{"compound": "MgLu2", "space_group": "P63/mmc, hexagonal", "system": "in the Lu2In lattice", "method": "DFT-PBEsol", "ρ × λ parallel to the c axis [10⁻¹⁶ Ω m²]": 18.00}
{"compound": "Pt2TiLaGe2", "space_group": "P-3m1, trigonal", "system": "in the LaScPt2Ge2 lattice", "method": "DFT-r2SCAN", "ρ × λ parallel to the c axis [10⁻¹⁶ Ω m²]": 16.54}
{"compound": "In2ZnLaMg", "space_group": "I4mm, tetragonal", "method": "DFT-r2SCAN", "ρ × λ parallel to the c axis [10⁻¹⁶ Ω m²]": 37.23}
{"compound": "B3N2As", "space_group": "P3m1, trigonal", "system": "pressure: 6 GPa", "method": "DFT-r2SCAN", "ρ × λ parallel to the c axis [10⁻¹⁶ Ω m²]": 45.95}
{"compound": "Mo2NbZrGe2", "space_group": "P4mm, tetragonal", "method": "DFT-PBEsol", "ρ × λ parallel to the c axis [10⁻¹⁶ Ω m²]": 19.53}
{"compound": "BaLa", "space_group": "P-6m2", "method": "BLYP", "ρ × λ parallel to the c axis [10⁻¹⁶ Ω m²]": 14.38}
{"compound": "CuRu2Y3", "space_group": "P4/mmm, tetragonal", "method": "DFT-PBEsol", "ρ × λ parallel to the c axis [10⁻¹⁶ Ω m²]": 11.62, "Voigt-Reuss-Hill Poisson ratio ν_VRH": 0.310, "longitudinal sound velocity v_l (polycrystalline) [km/s]": 4.595, "S-wave velocity of the polycrystalline material [km/s]": 2.413, "θ_D from the mean sound velocity [K]": 299.1}
{"compound": "Nb2Au", "space_group": "P4/nmm", "method": "DFT-PBEsol", "ρ × λ parallel to the c axis [10⁻¹⁶ Ω m²]": 11.05}
{"compound": "AgAu5", "space_group": "P-6m2, hexagonal", "method": "DFT-PBEsol", "ρ × λ parallel to the c axis [10⁻¹⁶ Ω m²]": 11.20}
{"compound": "Ni2LaP2", "space_group": "I4/mmm, tetragonal", "system": "pressure: 2.5 GPa", "method": "DFT-PBEsol", "ρ × λ parallel to the c axis [10⁻¹⁶ Ω m²]": 12.49}
{"compound": "Ni2HfSi2", "space_group": "I4/mmm, tetragonal", "system": "-2% uniaxial deformation along [001]", "method": "DFT-PBEsol", "ρ × λ parallel to the c axis [10⁻¹⁶ Ω m²]": 7.177, "strain energy per atom [meV per atom]": 2.643, "axial stress under uniaxial loading (tensile positive) [GPa]": -3.356}
{"compound": "TiWC", "space_group": "P-3m1, trigonal", "method": "DFT-r2SCAN", "ρ × λ parallel to the c axis [10⁻¹⁶ Ω m²]": 20.19}
{"compound": "InRh2Ta2", "space_group": "I4/mmm, tetragonal", "method": "DFT-r2SCAN", "ρ × λ parallel to the c axis [10⁻¹⁶ Ω m²]": 11.63}
{"compound": "GaAgMg2Ba", "space_group": "I4mm, tetragonal", "system": "in the BaMg2InGa lattice", "method": "DFT-PBEsol", "ρ × λ parallel to the c axis [10⁻¹⁶ Ω m²]": 17.06}
{"compound": "AuSr2Sb", "space_group": "P4/mmm, tetragonal", "method": "DFT-r2SCAN", "ρ × λ parallel to the c axis [10⁻¹⁶ Ω m²]": 12.99}
{"compound": "Ti3Pd", "space_group": "I4/mmm", "method": "DFT-PBEsol", "ρ × λ parallel to the c axis [10⁻¹⁶ Ω m²]": 17.08}
{"compound": "AlB2-type zirconium boride", "method": "DFT-r2SCAN", "ρ × λ parallel to the c axis [10⁻¹⁶ Ω m²]": 24.06}
{"compound": "Cd2B", "space_group": "P-3m1", "method": "DFT-r2SCAN", "ρ × λ parallel to the c axis [10⁻¹⁶ Ω m²]": 11.89}
{"compound": "Y4Ca", "space_group": "I4/m, tetragonal", "method": "DFT-r2SCAN", "ρ × λ parallel to the c axis [10⁻¹⁶ Ω m²]": 11.43}
{"compound": "hexagonal hafnium diboride", "method": "DFT-PBEsol", "ρ × λ parallel to the c axis [10⁻¹⁶ Ω m²]": 23.01}
{"compound": "Al4CuRu", "space_group": "R-3m, rhombohedral", "method": "DFT-r2SCAN", "ρ × λ parallel to the c axis [10⁻¹⁶ Ω m²]": 22.15}
{"compound": "Sc2MgCAs", "space_group": "P4/mmm, tetragonal", "system": "in the MgSc2CSb lattice", "method": "DFT-PBEsol", "ρ × λ parallel to the c axis [10⁻¹⁶ Ω m²]": 17.90}
{"compound": "La2Y2O", "space_group": "P4/mmm, tetragonal", "system": "in the Y2Sc2O lattice", "method": "DFT-r2SCAN", "ρ × λ parallel to the c axis [10⁻¹⁶ Ω m²]": 11.96}
{"compound": "Sc2As", "space_group": "P4/nmm", "method": "DFT-r2SCAN", "ρ × λ parallel to the c axis [10⁻¹⁶ Ω m²]": 90.73}